dissociation of adsorbed BHCl2 into adsorbed BCl2 and H on Mo(110) by RPBE//rev-vdW-DF2 → Ea from the adsorbed reactant 0.51 eV, Ea,app (from the gas-phase reactant) -0.92 eV